Task: estimate the r²SCAN+rVV10 with HSE06 band edges result for cubic PbSe(100) with a rhombohedral AlF₃(011̄2) overlayer.
Answer: valence offset (film less substrate) -9.18 eV

Q: What does r²SCAN+rVV10 with HSE06 band edges give for P4/nmm BiOBr(001) on P42/nmc HfO2(001)?
A: The valence offset (film less substrate) is 1.19 eV.

Q: What does r²SCAN+rVV10 with HSE06 band edges give for R-3 ZnPtF6(01-12) on Fdd2 PtF4(100)?
A: The valence offset (film less substrate) is -1.07 eV and the conduction offset (film less substrate) is -0.10 eV.

Task: estimate the r²SCAN+rVV10 with HSE06 band edges result for cubic PbTiO₃(100) with a hexagonal WS₂(0001) overlayer.
Answer: valence offset (film less substrate) 0.70 eV and conduction offset (film less substrate) -0.50 eV

Q: What does r²SCAN+rVV10 with HSE06 band edges give for tetragonal MgF₂(110) with an orthorhombic RuSb₂(010) overlayer?
A: The valence offset (film less substrate) is 6.23 eV and the conduction offset (film less substrate) is -2.88 eV.

Q: What does r²SCAN+rVV10 with HSE06 band edges give for P3121 AlPO4(0001) on P-3m1 HfS2(0001)?
A: The valence offset (film less substrate) is -1.31 eV and the conduction offset (film less substrate) is 4.69 eV.

Q: What does r²SCAN+rVV10 with HSE06 band edges give for Pmc21 InGaN2(010) [wurtzite (10-10)] on 4H SiC(11-20)?
A: The valence offset (film less substrate) is -0.01 eV and the conduction offset (film less substrate) is -1.56 eV.

Q: What does r²SCAN+rVV10 with HSE06 band edges give for cubic PbSe(100) with an orthorhombic SiS₂(010) overlayer?
A: The valence offset (film less substrate) is -2.45 eV.

Task: estimate the r²SCAN+rVV10 result for F-43m ZnS(110) on F-43m SiGe(110) (remark: not checked against measurements).
Answer: valence offset (film less substrate) -1.79 eV and conduction offset (film less substrate) 0.23 eV

Task: estimate the r²SCAN+rVV10 with HSE06 band edges result for tetragonal InGaAs₂(100) [zincblende (110)] with a tetragonal FeGa₃(001) overlayer.
Answer: valence offset (film less substrate) -0.20 eV and conduction offset (film less substrate) 0.16 eV

Task: estimate the r²SCAN+rVV10 with HSE06 band edges result for P-3m1 Mg3Sb2(0001) on Pnma InSbS3(001).
Answer: valence offset (film less substrate) 2.17 eV and conduction offset (film less substrate) 0.53 eV

Task: estimate the r²SCAN+rVV10 with HSE06 band edges result for monoclinic Ga₂S₃(010) with a rhombohedral NaRhO₂(101̄1) overlayer.
Answer: valence offset (film less substrate) 0.16 eV and conduction offset (film less substrate) 0.43 eV